| Crystal | Symmetry | Case | Theory | Remark | Result |
|---|---|---|---|---|---|
| one Ag atom on free-standing monolayer 1H-WSe2 with O in place of one Se of the upper face | - | - | r²SCAN+rVV10 | this method missed its lab check | E_ads at the most favorable site, referenced to the isolated atom, positive for binding 0.80 eV; ΔETS for atom permeation, referenced to the gas-phase atom 3.62 eV; E_f at the lowest-energy site (μ_Ag = bulk Ag) 2.37 eV; transition-state energy of through-layer migration, bulk silver as reference 6.78 eV; energy at the global minimum site vs. adatom on the pristine sheet -0.09 eV; transition-state energy for passing through the sheet, relative to an adatom on the pristine sheet 4.33 eV |
| one Au atom on a freestanding ML h-BN membrane with a single N-site vacancy (V_N) | - | - | RPBE on r²SCAN+rVV10 geometries | the same calculation in r2SCAN+rVV10 missed its lab check | E_ads at the most favorable site, referenced to the isolated atom, positive for binding 2.74 eV; ΔETS for atom permeation, referenced to the gas-phase atom 1.12 eV; energy at the global minimum site vs. adatom on the pristine sheet -2.93 eV; transition-state energy for passing through the sheet, relative to an adatom on the pristine sheet 0.93 eV |
| one Zr atom on substrate-free monolayer 1H-MoS2 with one vacant Mo site | - | - | rev-vdW-DF2 on r²SCAN+rVV10 geometries | the same calculation in r2SCAN+rVV10 missed its lab check | E_ads at the most favorable site, referenced to the isolated atom, positive for binding 13.73 eV; energy at the global minimum site vs. adatom on the pristine sheet -10.33 eV |
| one Pb atom on a free-standing graphene membrane with a N-substituted one-ring nanopore (6 C atoms missing, 6 rim atoms replaced by N) | - | - | HSE06+rVV10 on r²SCAN+rVV10 geometries | the same calculation in r2SCAN+rVV10 missed its lab check | E_ads at the most favorable site, referenced to the isolated atom, positive for binding 4.56 eV; energy at the global minimum site vs. adatom on the pristine sheet -4.10 eV |
| Nb adatom on free-standing single-layer 1H-MoS2 with a 21.8° tilt boundary of 5- and 7-fold rings containing Mo-Mo bonds | - | - | rev-vdW-DF2 on r²SCAN+rVV10 geometries | the same calculation in r2SCAN+rVV10 missed its lab check | E_ads at the most favorable site, referenced to the isolated atom, positive for binding 6.93 eV; ΔETS for atom permeation, referenced to the gas-phase atom -5.86 eV; energy at the global minimum site vs. adatom on the pristine sheet -3.96 eV; transition-state energy for passing through the sheet, relative to an adatom on the pristine sheet -2.89 eV |
| cubic rhodium (Rh) | Fm-3m, cubic | N-O interstitial pair, 108-site supercell, pair separation 3.32 Å, 1 common host neighbor, N coordinated by 6 Rh and O by 4 Rh | RPBE on rescaled r²SCAN geometries | not checked against measurements | Eb (positive if bound) -0.154 eV |
| one Cr atom on free-standing monolayer 1H-WS2 with one S vacancy in the upper face | - | - | HSE06+rVV10 on r²SCAN+rVV10 geometries | the same calculation in r2SCAN+rVV10 missed its lab check | E_ads at the most favorable site, referenced to the isolated atom, positive for binding 2.70 eV; ΔETS for atom permeation, referenced to the gas-phase atom 2.75 eV; energy at the global minimum site vs. adatom on the pristine sheet -1.87 eV; transition-state energy for passing through the sheet, relative to an adatom on the pristine sheet 3.58 eV |
| cubic iridium (Ir) | Fm-3m, cubic | C-O pair, with C interstitial and O substituting off-center for Ir,, 108-site cell, pair separation 1.30 Å, no common host neighbours, C with 4 and O with 8 Ir neighbours | DFT-r2SCAN | not checked against measurements; may include binding to the vacancy beside O; the interaction reaches far, so further shells and periodic images may matter | Eb (positive if bound) 1.238 eV |
| single potassium adatom on suspended monolayer WS2 (1H polytype) without defects | - | - | HSE06+rVV10 on r²SCAN+rVV10 geometries | the same calculation in r2SCAN+rVV10 missed its lab check | E_ads at the most favorable site, referenced to the isolated atom, positive for binding 1.40 eV; ΔETS for atom permeation, referenced to the gas-phase atom 10.10 eV |
| one Cs atom on free-standing monolayer 1H-MoSe2 with two Se vacancies, one in each face and as close as they can be | - | - | HSE06+rVV10 on r²SCAN+rVV10 geometries | the same calculation in r2SCAN+rVV10 missed its lab check | E_ads at the most favorable site, referenced to the isolated atom, positive for binding 3.06 eV; ΔETS for atom permeation, referenced to the gas-phase atom 1.04 eV; energy at the global minimum site vs. adatom on the pristine sheet -1.25 eV; transition-state energy for passing through the sheet, relative to an adatom on the pristine sheet 2.86 eV |
| one Ir atom on free-standing pristine monolayer 1T-HfSe2 | - | - | HSE06+rVV10 on r²SCAN+rVV10 geometries | the same calculation in r2SCAN+rVV10 missed its lab check | E_ads at the most favorable site, referenced to the isolated atom, positive for binding 4.78 eV; ΔETS for atom permeation, referenced to the gas-phase atom -3.57 eV |
| single aluminum atom on free-standing graphene with a C monovacancy under a 4% biaxial tensile strain | - | - | RPBE on r²SCAN+rVV10 geometries | the same calculation in r2SCAN+rVV10 missed its lab check | E_ads at the most favorable site, referenced to the isolated atom, positive for binding 6.07 eV; ΔETS for atom permeation, referenced to the gas-phase atom -5.94 eV; energy at the global minimum site vs. adatom on the pristine sheet -5.09 eV; transition-state energy for passing through the sheet, relative to an adatom on the pristine sheet -4.96 eV |
| isolated Au atom on unsupported graphene with a carbon divacancy | - | - | RPBE on r²SCAN+rVV10 geometries | the same calculation in r2SCAN+rVV10 missed its lab check | E_ads at the most favorable site, referenced to the isolated atom, positive for binding 2.97 eV; ΔETS for atom permeation, referenced to the gas-phase atom -2.97 eV; energy at the global minimum site vs. adatom on the pristine sheet -3.18 eV; transition-state energy for passing through the sheet, relative to an adatom on the pristine sheet -3.18 eV |
| cubic molybdenum (Mo) | Im-3m, cubic | Al_Mo–F_Mo pair (with F off-center), 108-site cell, d_pair = 1.91 Å, site-to-site distance 3.15 Å, 4 host neighbors in common, CN(F–Mo) = 4 | PBEsol on rescaled r²SCAN geometries | the same calculation in r2SCAN missed its lab check on indium's pairs in Cu and Ag; may include binding to the vacancy beside F | Eb (positive if bound) 0.057 eV |
| one K atom on a freestanding ML h-BN membrane with a single B-site vacancy (V_B) | - | - | rev-vdW-DF2 on r²SCAN+rVV10 geometries | the same calculation in r2SCAN+rVV10 missed its lab check | E_ads at the most favorable site, referenced to the isolated atom, positive for binding 4.18 eV; ΔETS for atom permeation, referenced to the gas-phase atom 1.26 eV; energy at the global minimum site vs. adatom on the pristine sheet -3.96 eV; transition-state energy for passing through the sheet, relative to an adatom on the pristine sheet 1.47 eV |
| Cs adatom on free-standing O-doped 1H-MoS2 monolayer (one upper-face S replaced by O) | - | - | RPBE on r²SCAN+rVV10 geometries | the same calculation in r2SCAN+rVV10 missed its lab check | E_ads at the most favorable site, referenced to the isolated atom, positive for binding 1.74 eV; ΔETS for atom permeation, referenced to the gas-phase atom 11.91 eV; energy at the global minimum site vs. adatom on the pristine sheet -0.36 eV; transition-state energy for passing through the sheet, relative to an adatom on the pristine sheet 13.29 eV |